1. Ir(111) with a quarter monolayer of O adsorbed at fcc hollows in a (2×2) pattern, I atom (bonded to 3 Ir of the surface; accepting an H bond from O) of reacted HI (split into I (on Ir) and H (on O)), surface coverage 0.98 nm⁻²: r2SCAN on r2SCAN+rVV10 geometries (remark: other products may be lower) Bader charge of I (ground state) 0.00 e, Bader charge of I (with the core hole, counting its charge) 0.16 e, adsorbate's gain of Bader electrons with the core hole (which overstates the charge transfer) 0.84
2. β-Si3N4(0001) surface with 6.0 NH2 and 6.0 NH groups per nm², I atom (in H2ISi; bonded to Si) of the adsorbed product of the step N-H* + SiH2I2 → N-SiH2I* + HI, surface coverage 0.67 nm⁻²: r2SCAN on r2SCAN+rVV10 geometries (remark: the product may have lower forms) Bader charge of I (ground state) -0.62 e, Bader charge of I (with the core hole, counting its charge) 0.10 e, adsorbate's gain of Bader electrons with the core hole (which overstates the charge transfer) 0.17
3. hydroxylated (0001) surface of α-Al2O3 with a bridging OH density of 15.3 nm⁻², I atom (bonded to Si; accepting 2 H bonds from O; one of 2 alike) of intact adsorbed SiH2I2, surface coverage 0.73 nm⁻²: r2SCAN on r2SCAN+rVV10 geometries Bader charge of I (ground state) -0.59 e, Bader charge of I (with the core hole, counting its charge) 0.10 e, adsorbate's gain of Bader electrons with the core hole (which overstates the charge transfer) 0.14, range of the initial-state I 3d5/2 shifts over the like atoms (highest less lowest) 0.33 eV
4. a-SiO2 (4.1 OH/nm²), I atom (in HfI2; bonded to Hf; one of 2 alike) of the adsorbed product of the step O-H* + O-HfI3* → (O)2HfI2* + HI (earlier: HfI4 binds at O-H and loses I as HI), surface coverage 0.69 nm⁻²: r2SCAN on r2SCAN+rVV10 geometries (remark: one small patch, and a learned potential made the glass; the surface is metastable, as it has a lower form; the product may have lower forms) Bader charge of I (ground state) -0.54 e, Bader charge of I (with the core hole, counting its charge) 0.17 e, adsorbate's gain of Bader electrons with the core hole (which overstates the charge transfer) 0.16, range of the initial-state I 3d5/2 shifts over the like atoms (highest less lowest) 0.15 eV
5. NiSi(010) (clean surface, Pnma indexing, b = shortest axis), I atom (in I2Si; bonded to Si, and to Ni of the surface; one of 2 alike) of reacted SiI4 (split into I2Si (on Ni and Si) and 2 × I (on Ni and Si)), surface coverage 0.89 nm⁻²: r2SCAN on r2SCAN+rVV10 geometries (remark: the thin slab distorts; the surface is metastable, as it has a lower form; other products may be lower) Bader charge of I (ground state) -0.39 e, Bader charge of I (with the core hole, counting its charge) 0.02 e, adsorbate's gain of Bader electrons with the core hole (which overstates the charge transfer) 0.82, range of the initial-state I 3d5/2 shifts over the like atoms (highest less lowest) 0.06 eV
6. a-HfO2 (6.7 OH/nm²), I atom (bonded to Hf, and to Hf of the surface) of intact adsorbed HfI4, surface coverage 0.84 nm⁻²: r2SCAN on r2SCAN+rVV10 geometries (remark: one small patch, and a learned potential made the glass) Bader charge of I (ground state) -0.60 e, Bader charge of I (with the core hole, counting its charge) 0.06 e, adsorbate's gain of Bader electrons with the core hole (which overstates the charge transfer) 0.15
7. Si(100)-(2×1), with one Cl on each dimer atom, I atom (in H2ISi; bonded to Si) of reacted SiH2I2 (split into ClH2ISi (with Cl from the slab, with no bond to the surface) and I (on Si)), coverage 0.85 per nm²: r2SCAN on r2SCAN+rVV10 geometries (remark: other products may be lower) Bader charge of I (ground state) -0.56 e, Bader charge of I (with the core hole, counting its charge) 0.14 e, adsorbate's gain of Bader electrons with the core hole (which overstates the charge transfer) 0.20